Compound, Space group, Case, Method, "Lattice thermal conductivity along the c axis at room temperature (BTE, HSE06) [W/(m·K)]"
CsRbGa2TaO5(AsO4), P21, temperature: 300, HSE06, 0.76